Within mBEEF, the (100) surface of Ir2PdSi2 (P4/mbm) (17.5 Å film) is found to have a work function of 5.2 eV.